{"compound": "cubic ordered Zn₂Si₀.₅Ge₀.₅O₄", "space_group": "F4̄3m", "method": "PBEsol+U", "remark": "doubtful: it includes the strain energy of another functional's geometry", "mixing energy relative to Zn₂GeO₄ and Zn₂SiO₄ in the Fd3̄m structure [meV atom⁻¹]": 3.865}